bixbyite Sc2O3, O-site N next to O-site N, q = +3, point group C1; PBEsol at r²SCAN's lattice; bond length N-N (at the defect) 1.183 Å